{"formula": "the reaction SiCl4* → SiCl3* + Cl* on Si-terminated NbSi2(10-12) precovered with 6.5 CH3 per nm²", "case": "1.53 nm² cell", "xc": "rev-vdW-DF2", "remark": "this method missed its lab check on clean surfaces' barriers; the barrier may be too high, as the path starts above the reactants' lowest state; the surface itself rearranges; may include a further rebuilding of the surface; the barrier may be too low, as DFT didn't follow the whole path", "apparent activation energy relative to the gas-phase reactant [eV]": 1.08}
{"formula": "α-In2Se3-type monolayer of In2Se2Te (Se-In-Te-In-Se from the bottom)", "case": "coherent reversal path at constant lattice, transition-state structure", "xc": "r2SCAN+rVV10", "remark": "not checked against measurements", "longest In–Te bond length (6-fold coordinated In) [Å]": 3.23}
{"formula": "Y at the Σ13 (431)[-111] symmetric tilt grain boundary in bcc Mo", "case": "one solute atom per 1.01 nm²", "xc": "RPBE", "remark": "only its sign in r2SCAN was checked against measurements", "Rice-Wang change in work of separation per solute atom, solute at its most stable site on either fracture surface (negative if embrittling) [eV]": -1.37}
{"formula": "HfZrO4 (HZO)", "sg": "Pc, #7", "case": "Al_{Hf}-Al_{Zr}, polar orthorhombic phase, Hf and Zr in alternate (001) planes, charge -1, spin 1/2, about C1 symmetry, nucleus: Al with 6 O at 1.85 to 1.99 Å, part of the defect, 1.99 Å from the atom with the most spin", "xc": "PBEsol on HSE06 geometries", "remark": "this charge is never the stable one; the isotropic part lacks core polarization", "²⁷Al Fermi contact coupling A_iso [MHz]": -20.6, "axial part b of the aluminum-27 hyperfine interaction (A∥ = A_iso + 2b) [MHz]": 0.59}
{"formula": "tetragonal Al2SbAs", "sg": "P-4m2, #115", "case": "Li_{i}, ordered alloy, chemical potentials referenced to the elemental phases", "xc": "r2SCAN+rVV10 with HSE06 band edges", "remark": "a lower state may be missing; not checked against measurements", "formation energy (E_F = E_g/2) [eV]": -0.63, "stable charge state q at midgap E_F [e]": 1}
{"formula": "interstitial oxygen near the interface between amorphous HfO2 and the underlying amorphous Al2O3", "case": "distance to interface 2 = 0.9 Å, in a-Al2O3, CN(O) = 2 at q = +2, CN(Al) = 2 and CN(Hf) = 2 at q = -2", "xc": "HSE", "remark": "one site in one model; its depth differs with its charge", "net spin moment of the cell at charge +2 [μB]": 0.00, "nearest-neighbor distance of the O atom, to O, charge state +2 [Å]": 1.402, "IAO charge of the O atom, charge state +2 [e]": 0.02}
{"formula": "SiO2(101) (α-cristobalite, 4.9 single silanols/nm²)", "case": "gain peak (mostly the O-H stretch of hydrogen-bonded OH bonded to Si) in the infrared difference spectrum (after less before, reacting groups only, field normal to the surface, 20 cm-1 line width) of the step Hf-O-H* + SiMe3(NMe2) → Hf-O-SiMe3* + HNMe2 (earlier: HfCl4 binds at O-H and loses Cl as HCl, then H2O replaces the grafted group's Cl with OH, releasing HCl (three times)), cell area 1.6 nm²", "xc": "r2SCAN+rVV10", "remark": "not checked against measurements; the product may have lower forms", "integrated absorption intensity A gained per cell, as for one IR line of equal height [km/mol]": 150}
{"formula": "monoclinic hafnia", "case": "Sc_{Hf}-H_{i}, ground-state structure at each charge state q", "xc": "HSE", "remark": "the pair may not be bound; not checked against measurements", "lowest principal value of the defect elastic dipole, q = -2, Fermi energy at the valence-band maximum (expansion positive) [eV]": -2.3, "intermediate principal value of the elastic dipole tensor (positive = expansive) for charge state -2, Fermi level at the VBM [eV]": 2.8, "maximum principal elastic dipole, charge -2, E_F − E_VBM = 0 (positive for expansion) [eV]": 13.0}